Simulation summary

Within r²SCAN, a rhenium-on-molybdenum substitution in Ti3MoSi4 in Pmmm, #47 (on 1 of 4 sublattice sites) is found to have a unit-cell edge length a of 3.492 Å, a unit-cell parameter b of 4.378 Å, a lattice constant c of 7.510 Å, an avg. dopant–NN distance (12 neighbors) of 2.740 Å and a relative change in volume per atom of -0.314 %.
TiAl (titanium monoaluminide) in I41/amd, #141 was studied in r²SCAN, where its unit-cell edge length a equals 3.842 Å, its lattice constant c equals 8.791 Å, its density equals 3.832 g/cm³, its average distance from each atom to its closest neighbor equals 2.716 Å and its smallest interatomic separation equals 2.716 Å. As measured, TiAl (P4/mmm) has a density of 3.8 g/cm³ (stoichiometric binary).
Within r²SCAN, MgNi2O4 in Cmcm is found to have a unit-cell edge length a of 2.856 Å, a unit-cell parameter b of 9.323 Å and a lattice constant c of 9.267 Å.
Within r²SCAN, Cd substituting for Au in Au2Cu13 in P-1 (1 in 4) is found to have a unit-cell edge length a of 5.768 Å, a unit-cell parameter b of 5.838 Å, a lattice constant c of 6.376 Å, an avg. dopant–NN distance (12 neighbors) of 2.659 Å and a relative change in volume per atom of 0.412 %.